DFT results

NaSrGaF6 (P312), O substituting for F, 16.7% O | DD-RSH-CAM | calculated widest band gap in the vicinity of the Fermi level 9.649 eV | calculated energy separation between the highest filled and lowest empty states 9.649 eV | net μ$_{spin}$ per cell 1 μ_B | maximum local spin moment 0.788 μ_B
InGa$_{4}$P$_{3}$As$_{2}$ (I$\bar{4}$m2, tetragonal), neutral P interstitial, 30-atom supercell, elemental reference states | SOGGA11 (remark: doubtful: it includes the strain energy of another functional's geometry) | formation energy E$_{f}$ 2.8 eV